CdCu₄Hf (F-43m, no. 216) by DFT (LDA) → ΔE_f -0.18 eV per atom
Ti3CrAl2C2 (P3m1) by SevenNet-0 (machine-learned potential) → ΔE_f -0.65 eV per atom
Bi₂CaSiO₆ (R3, no. 146) by DFT (PBEsol) → ΔE_f -2.09 eV per atom
Pb₄SSe₃ (R-3m, no. 166) by DFT (r2SCAN) → ΔE_f -0.68 eV per atom
SnTiMg₄O₈ (P-1, no. 2) by MACE-MPA-0 (machine-learned potential) → ΔE_f -2.65 eV per atom
CaV2O5 (Pmmn) by BEEF-vdW (remark: not the ground state; doubtful: it includes the strain energy of another functional's geometry) → ΔE_f -2.68 eV per atom
MoSr₃Se₆ (C2/m, no. 12) by DFT (r2SCAN) → ΔE_f -1.29 eV per atom
Al₄Ga₃InN₂Sb₆ (Cm, no. 8) by DFT (PBEsol) → ΔE_f 0.03 eV per atom